Calculated properties

DFT (PBEsol) gives ScIn₂Ga₂N₅ (space group Imm2) an electron effective mass of 0.14 m0.

r2SCAN meta-GGA predicts that Y₆WSe₁₂ (space group R3̄) has an electron effective mass of 0.68 m0.

HSE06 hybrid DFT gives Li₅PTe (space group P4/mmm) (constrained to the Li₅PSe lattice) an electron effective mass of 0.41 m0.

MN12-SX gives C4H5N3O2 (space group P1) (at 4 GPa) (remark: doubtful) an electron effective mass of 1.62 m0.

DFT (PBEsol) gives MgCd₂Sn₂S₅ (space group R3̄m) (remark: doubtful: the gap is so narrow that the bands may be inverted) an electron effective mass of 0.22 m0.

MS2 predicts that Ge₂SSe (space group Pmn2₁) ((010) biaxial strain, ε = +0.8%) (remark: doubtful) has an electron effective mass of 0.60 m0.

r2SCAN+rVV10 predicts that Mg₂CdHg₂Te₅ (space group C222₁) has an electron effective mass of 0.10 m0.

DFT (PBEsol) predicts that brookite (TiO₂) (applied [010]–[001] shear of +6.75%) has an electron effective mass of 1.70 m0. Experiment gives unstrained TiO2 (anatase, I41/amd) an electron mass of 1 m_e (smallest effective mass, slightly oxygen-deficient).

LAK gives SrGeS₂ (space group P4/mmm) an electron effective mass of 0.20 m0.

HSE06+D3 predicts that C20H16 (space group P-1) (at 1.5 GPa) (remark: doubtful) has an electron effective mass of 3.47 m0.

DFT (PBEsol) gives Cs₂Te₃ (space group Cmc2₁) ([100] axis strained uniaxially by -1%) an electron effective mass of 0.65 m0.

r2SCAN meta-GGA gives GaNbO₄ (space group Pnc2) (remark: doubtful) an electron effective mass of 2.74 m0.

r2SCAN+D3(BJ) gives Pb₄H₆Cl₁₀Si₄ (space group P1̄) (under 4.5 GPa pressure) an electron effective mass of 0.49 m0.

LAK gives LaBiIn2O6 (space group P-6m2) an electron effective mass of 0.54 m0.

HSE06 hybrid DFT gives SrHfTeO₆ (space group P312) an electron effective mass of 0.52 m0.

r2SCAN meta-GGA predicts that MgHgGe2P4 (space group I-4) (+2.4% uniaxial strain along [001], other dimensions held) has an electron effective mass of 0.11 m0.

TASK predicts that CsPbBr₃ (space group P4/mbm) ([001] axis strained uniaxially by -1%) has an electron effective mass of 0.27 m0.

TASK predicts that LuSbO₃ (space group R3m) has an electron effective mass of 0.75 m0.

DFT (PBEsol) gives MgZn₄S₂Se₃ (space group R3m) an electron effective mass of 0.13 m0.

r2SCAN+rVV10 predicts that C₅FeO₅ (space group C2/c) ((001) biaxial strain, ε = +2%) has an electron effective mass of 3.73 m0.

GFN1-xTB (tight binding) predicts that 4H-GeC has an electron effective mass of 0.35 m0.

r2SCAN meta-GGA gives Zn₄SSe₃ (space group Amm2) ([010] axis strained uniaxially by -0.5%) an electron effective mass of 0.15 m0.

GLLB-SC predicts that BiSe₂ (space group C2/m) has an electron effective mass of 0.25 m0.

TM gives AuAs3O6 (space group P2/m) an electron effective mass of 0.63 m0.

r2SCAN+D4 gives C8H6S2 (space group P21/c) (remark: doubtful: the k-points may have missed a band edge, or a crossing of bands) an electron effective mass of 2.86 m0.

SCAN gives Cs₂PbZn₂S₄ (space group C2/m) ((001) biaxial strain, ε_∥ = +1.6%, ε_⊥ = 0) an electron effective mass of 0.51 m0.

BEEF-vdW predicts that MgCdO₂ (space group Pmmn) has an electron effective mass of 0.21 m0.

HSE06+D3(BJ) predicts that C₁₂H₈AgN₅O₃ (space group C2) (under 1.5 GPa pressure) has an electron effective mass of 2.16 m0.

rVV10 predicts that C5H9F4Hg2NO2 (space group P1) has an electron effective mass of 1.32 m0.

r2SCAN+D3(BJ)-ATM predicts that CH₇P₇O₄ (space group Pc) ((100) biaxial strain, ε = +1%) has an electron effective mass of 2.46 m0.

DFT (PBEsol) predicts that La₃LuSc₂O₉ (space group P3m1) ((0001) biaxial strain, ε_∥ = -3%, ε_⊥ = 0) has an electron effective mass of 1.80 m0.

HSE06 hybrid DFT predicts that AgZnGaS₃ (space group Cm) ((001) biaxial strain, ε = -2%) has an electron effective mass of 0.20 m0.